First-principles data

Within hybrid DFT (HSE06), a gold atom occupying an yttrium lattice site (Au_{Y}) in VYO₄ (space group I4₁/amd) (1 in 6) is found to have an a-axis lattice constant of 6.976 Å, a c-axis lattice parameter of 6.417 Å, a mean distance between the dopant and its 8 nearest neighbours of 2.430 Å and a relative change in mean atomic volume of -1.726 %.
CuGe₂As₃ (space group Imm2) was studied in DFT (r2SCAN), where its a-axis lattice constant equals 3.970 Å, its b equals 11.83 Å, its c-axis lattice parameter equals 5.621 Å, its mass density equals 5.453 g/cm³, its average nearest-neighbor distance equals 2.376 Å and its separation of the closest pair of atoms equals 2.338 Å.
Within DFT (r2SCAN), a silver atom occupying a platinum lattice site (Ag_{Pt}) (next to 4 Co, 4 Ni and 4 Pt) in Ni₂Pt₂Co (space group I4mm) (1 in 10) is found to have an a-axis lattice constant of 2.692 Å, a c-axis lattice parameter of 17.64 Å, a mean distance between the dopant and its 12 nearest neighbours of 2.692 Å and a relative change in mean atomic volume of 0.684 %.
BiInF6 (space group R-3) was studied in DFT (PBEsol), where its a-axis lattice constant equals 5.823 Å, its c-axis lattice parameter equals 15.05 Å, its mass density equals 4.934 g/cm³, its average nearest-neighbor distance equals 2.105 Å and its separation of the closest pair of atoms equals 2.083 Å.
CuCoRuTi₃ (space group P4mm) was studied in DFT (PBEsol), where its a-axis lattice constant equals 3.005 Å and its c-axis lattice parameter equals 9.027 Å.
Within DFT (r2SCAN), Ir at the Bi position in trirutile-type MgBi2O6 (1 in every 8 substituted) is found to have an a-axis lattice constant of 4.808 Å, a c-axis lattice parameter of 9.733 Å, a mean distance between the dopant and its 6 nearest neighbours of 1.959 Å and a relative change in mean atomic volume of -1.714 %.
Within r2SCAN+D3(BJ), SnZrHf₂Se₈ (space group P3m1) is found to have an a-axis lattice constant of 3.777 Å and a c-axis lattice parameter of 24.85 Å.
Within r2SCAN+D3(BJ), SnPt2Se6 (space group P-31m) is found to have an a-axis lattice constant of 6.467 Å, a c-axis lattice parameter of 5.948 Å, a mass density of 7.576 g/cm³, an average nearest-neighbor distance of 2.535 Å and a mean bond length at the Pt site for 6-fold coordination of 2.516 Å.
Within DFT (PBEsol), a zinc atom occupying a manganese lattice site (Zn_{Mn}) in φ-Al₁₀Mn₃ (1 in 6) is found to have an a-axis lattice constant of 7.502 Å, a c-axis lattice parameter of 7.745 Å, a mean distance between the dopant and its 12 nearest neighbours of 2.653 Å and a relative change in mean atomic volume of 1.567 %.
Sb substituting for As in SrRh6GeAs3 (space group P-6m2) (1 in 9) was studied in DFT (r2SCAN), where its a-axis lattice constant equals 7.266 Å, its c-axis lattice parameter equals 3.851 Å, its mean distance between the dopant and its 6 nearest neighbours equals 2.623 Å and its relative change in mean atomic volume equals 1.382 %.
Within DFT (PBEsol), Ni₆PdPt₂ (space group P4₂/mnm) is found to have an a-axis lattice constant of 7.662 Å, a c-axis lattice parameter of 3.682 Å, a mass density of 13.04 g/cm³, an average nearest-neighbor distance of 2.481 Å and a separation of the closest pair of atoms of 2.426 Å.
An erbium atom occupying a calcium lattice site (Er_{Ca}) in CaGeO₃ perovskite (space group Pnma) (1 in 8) was studied in DFT (PBEsol), where its a-axis lattice constant equals 5.339 Å, its b equals 7.487 Å, its c-axis lattice parameter equals 5.276 Å, its mean distance between the dopant and its 8 nearest neighbours equals 2.421 Å and its relative change in mean atomic volume equals 1.418 %.
Within DFT (r2SCAN), ScBaB₂O₆ (space group R3̄) is found to have an a-axis lattice constant of 5.187 Å and a c-axis lattice parameter of 16.85 Å.
Within DFT (PBEsol), MnPdLaGe₂ (space group I4̄m2) is found to have an a-axis lattice constant of 4.238 Å and a c-axis lattice parameter of 10.40 Å.
In substituting for Fe in Fe (space group I4/mmm) (1 in 36) was studied in DFT (PBEsol) (remark: doubtful: the cells may be in different spin or electronic states, so their differences needn't come from the stated change), where its a-axis lattice constant equals 2.454 Å, its c-axis lattice parameter equals 3.456 Å and its relative change in mean atomic volume equals 5.458 %.
Within DFT (r2SCAN), Pb substituting for In (site 2 of 2) in Sc3In2AlN6 (space group Amm2) (25% Pb) is found to have an a-axis lattice constant of 4.528 Å, a b of 4.566 Å, a c-axis lattice parameter of 13.60 Å, a mean distance between the dopant and its 6 nearest neighbours of 2.349 Å and a relative change in mean atomic volume of 2.751 %.
Al₄Ga₄Mg₅ (space group P1̄) was studied in DFT (r2SCAN), where its a-axis lattice constant equals 4.113 Å, its b equals 7.958 Å and its c-axis lattice parameter equals 7.958 Å.
Sb substituting for Sn in Zr2Sn (space group P4/nmm) (1 in 8) was studied in DFT (r2SCAN), where its a-axis lattice constant equals 4.127 Å, its c-axis lattice parameter equals 8.085 Å, its mean distance between the dopant and its 9 nearest neighbours equals 3.006 Å and its relative change in mean atomic volume equals -0.199 %.
Within r2SCAN+D3(BJ), Nb substituting for Hf (site 1 of 2) in Hf2Ti2S5Se3 (space group P3m1) (1 in 8) is found to have an a-axis lattice constant of 3.555 Å, a c-axis lattice parameter of 23.62 Å, a mean distance between the dopant and its 6 nearest neighbours of 2.542 Å and a relative change in mean atomic volume of -1.107 %.
A palladium atom occupying an aluminum lattice site (Pd_{Al}) in Al₂Ru (space group I4/mmm) (25% Pd) was studied in DFT (r2SCAN), where its a-axis lattice constant equals 2.994 Å, its c-axis lattice parameter equals 9.372 Å, its mean distance between the dopant and its 14 nearest neighbours equals 2.835 Å and its relative change in mean atomic volume equals 2.173 %.
A tin atom occupying a niobium lattice site (Sn_{Nb}) in Cr3Si-type RhNb₃ (1 in 24) was studied in DFT (r2SCAN), where its a-axis lattice constant equals 5.153 Å, its mean distance between the dopant and its 14 nearest neighbours equals 3.015 Å and its relative change in mean atomic volume equals 0.251 %.
Within hybrid DFT (HSE06), Mo substituting for Ge in rutile GeO2 (space group P42/mnm) (1 in 8) is found to have an a-axis lattice constant of 4.440 Å, a c-axis lattice parameter of 2.904 Å, a mean distance between the dopant and its 6 nearest neighbours of 1.984 Å and a relative change in mean atomic volume of 2.912 %.
Within DFT (r2SCAN), a niobium atom occupying a zirconium lattice site (Nb_{Zr}) in ZrHfCGe (space group P6̄m2) (1 in 8) is found to have an a-axis lattice constant of 3.304 Å, a c-axis lattice parameter of 13.57 Å, a mean distance between the dopant and its 3 nearest neighbours of 2.239 Å and a relative change in mean atomic volume of -0.978 %.
A chlorine atom occupying a sulfur lattice site (Cl_{S}) (site 3 of 3) in Pt₂Ti₂S₃Se₅ (space group Pm) (8.33% Cl) was studied in r2SCAN+D3(BJ), where its a-axis lattice constant equals 6.193 Å, its b equals 3.575 Å, its c-axis lattice parameter equals 11.26 Å, its mean distance between the dopant and its 3 nearest neighbours equals 2.524 Å and its relative change in mean atomic volume equals -0.311 %.